DFT results

[r2SCAN] Mg6SeO5 (P31m): highest zone-centre vibration of the computed cell = 605.4 cm⁻¹, energy of mixing from MgSe and MgO in the P63mc structure = 73.37 meV/atom